First-principles data

When a sheet of Hf3ZrSn4Se16 is calculated with DFT-PBE (remark: doubtful: it includes the strain energy of another functional's geometry), the alloy formation energy referenced to the corresponding HfSnSe4 and ZrSnSe4 sheets is -0.004 meV atom⁻¹.